Simulation summary

When a Si dangling bond (backed by three N) with P in place of the Si near the interface of SiO2 on Si3N4 (model 2) (2.3 Å deep in a-Si₃N₄, measured from interface 1) is calculated with HSE06 (remark: one site in one model; the defect moves or rebonds away from this site; its depth differs with its charge; this method missed its lab check), the 0/-2 trap level above the valence band edge of amorphous Si₃N₄ is 3.18 eV.